HSE06 hybrid DFT run on TaRu5Si4 [P4/mmm, #123], pressure: 4 GPa finished: density of states within about 0.2 eV of the Fermi level = 0.288 states/eV per atom